Calculated properties

Crystal  Symmetry  System  Method  Remark  Total magnetic moment per atom [Bohr magnetons per atom]  experiment
CrHfN₄Zr₂  P4mm  -  DFT (PBE)  not the ground state  0.35  -
CuMnN₂Rb  P4̄m2  under 3 GPa pressure  DFT (PBE)  -  0.60  -
Au₂Mn₃PtSb₃  P3m1  -  r2SCAN meta-GGA  -  1.56  -
CrB-type GaNd  -  -2% (010) biaxial strain  DFT (PBE)  -  1.87  -
VNbO4  Cmmm  +2% biaxial strain in the (100) plane  LAK  -  0.33  -
AlCoF₆Li  P3̄1c  -  PBE+U  -  0.00  -
manganese diselenide  Pnma  -  LAK  -  0.00  MnSe2 (P-3m1): saturation moment per atom 1.3 μB (monolayer, film, approximate, MBE-grown on GaSe-seeded GaAs)
HfO₈VW₂  P4̄m2  at the lattice parameters of HfTi₂VO₈  optB88-vdW  -  0.14  -
BaTi2HfO6  R32  -  DFT (PBEsol)  -  0.14  -
Na2LiOs2O6  R-3  -  DFT (PBE)  -  0.07  -
FeMnPt₂  P2/m  at the lattice parameters of MnFeCo₂  DFT (PBEsol)  -  1.26  -
CoF₄Fe  Cmmm  -0.8% uniaxial deformation along [010]  DFT (PBE)  -  0.22  -
CuMnO₂  P1̄  under 1.5 GPa pressure  r²SCANh  -  0.00  -
FeLa₂RhSc₂  Pnma  -  DFT (PBE)  -  0.00  -
Co₆MoW  P6̄m2  -1% uniaxial deformation along [112̄0]  DFT (PBE)  -  0.23  -
lanthanum ferrite  Pm3̄m  under 3 GPa pressure  DFT-LDA  -  0.51  LaFeO3 (orthorhombic perovskite, Pnma) at ambient pressure: saturation moment per atom 0.0088 μB (single crystal, in a saturating field, weak ferromagnetic moment of canted antiferromagnet, bulk)